First-principles data

With r²SCAN on r²SCAN+rVV10 geometries, we obtain for a free-standing (011) film of 12 cation layers cut from polar orthorhombic (Pca21) HfO2 (polar axis c, with 1 × (OH⁻ added on the positive face and H⁺ added on the negative face) per 37 Å² cell) (remark: not checked against measurements; the bare film is only metastable) an E(products) − E(reactants) per pair of charges put on the faces when the bare slab takes up H2O of -3.701 eV.
Calculations on the band of the Si-O stretch of OH bonded to Si (2 modes per cell) at the reacting site before the step Hf-O-H* + InMe3 → Hf-O-InMe2* + CH4 (earlier: HfCl4 binds at O-H and loses Cl as HCl, then H2O replaces the grafted group's Cl with OH, releasing HCl (three times)) on hydroxylated α-cristobalite SiO2(101) (single silanols, 4.9 OH/nm²) (slab model with a cell area of 1.6 nm²) with r²SCAN+rVV10 (remark: such values missed their lab check in r2SCAN+rVV10) yield a harmonic vibrational frequency of the band's lowest mode of 934 1/cm and a harmonic vibrational frequency of the band's highest mode of 960 1/cm.